Calculated properties

We ran PBEsol on an atomically thin sheet of CoNi2Cl6 and found that its E_vac − E_VBM is 6.2 eV.

When an atomically thin sheet of HfSn3S7Se is calculated with PBE, the E_vac − E_VBM is 6.5 eV.

When an atomically thin sheet of CoBr2 is calculated with LAK, the E_vac − E_VBM is 6.9 eV.

When an atomically thin sheet of GeWTe3 is calculated with PBE, the E_vac − E_VBM is 4.3 eV.

When an atomically thin sheet of SnO is calculated with HSE06@PBE, the E_vac − E_VBM is 5.7 eV.

We ran HSEsol on an atomically thin sheet of ZrSSe (remark: doubtful) and found that its E_vac − E_VBM is 6.3 eV.

We ran HSE06 on an atomically thin sheet of MoSeS (remark: doubtful) and found that its E_vac − E_VBM is 5.9 eV.

We ran PW91 on an atomically thin sheet of SnGeSSe (in-plane strain: +4%, biaxial) (remark: doubtful) and found that its E_vac − E_VBM is 5.3 eV.

When an atomically thin sheet of Bi2SeTe2 is calculated with r2SCAN, the E_vac − E_VBM is 5.7 eV.

When a sheet of Hf2Zr3S10 (+1.2% biaxial strain in its plane) is calculated with r2SCAN, the E_vac − E_VBM is 6.9 eV.

When an atomically thin sheet of InS (uniaxial ΔL/L_0 = -1.6% along the in-plane direction orthogonal to a shortest lattice vector) is calculated with PBE+D2, the E_vac − E_VBM is 6.4 eV.

When an atomically thin sheet of InGaNb2S4Se4 (at the lattice parameters of ScInNb2S4Se4) is calculated with HSE06 (remark: doubtful), the E_vac − E_VBM is 5.7 eV.

When an atomically thin sheet of SnSe is calculated with HSE06, the E_vac − E_VBM is 4.9 eV.

When an atomically thin sheet of Ge3Si3P4As2 is calculated with PBE, the E_vac − E_VBM is 5.4 eV.

When an atomically thin sheet of WRe2S3Se3 (in-plane strain: -1%, biaxial) is calculated with PBEsol (remark: doubtful), the E_vac − E_VBM is 4.5 eV.

We ran PBE0@PBE on an atomically thin sheet of W2MoS3Se3 (remark: doubtful) and found that its E_vac − E_VBM is 5.9 eV.

We ran HSEsol on an atomically thin sheet of VS2 and found that its E_vac − E_VBM is 6.7 eV.

When a sheet of ZrTiS2Se2 (+1% uniaxial strain along a shortest lattice vector) is calculated with PBE, the E_vac − E_VBM is 5.5 eV.

When an atomically thin sheet of CoNbS4 is calculated with r2SCAN, the E_vac − E_VBM is 5.5 eV.

When an atomically thin sheet of MoSeTe is calculated with PBEsol (remark: doubtful), the E_vac − E_VBM is 4.9 eV.

We ran PBEsol on an atomically thin sheet of NaNbCl6 (in-plane strain: -1.5%, biaxial) and found that its E_vac − E_VBM is 7.6 eV.

We ran HSE06@PBE on an atomically thin sheet of W2MoS4Se2 (in-plane strain: +4%, biaxial) (remark: doubtful) and found that its E_vac − E_VBM is 5.8 eV.

When an atomically thin sheet of ZrMo2O8 (in-plane strain: +0.5%, biaxial) is calculated with r2SCAN, the E_vac − E_VBM is 9.2 eV.

When an atomically thin sheet of WS2 (in-plane strain: +2%, biaxial) is calculated with PBE, the E_vac − E_VBM is 5.6 eV.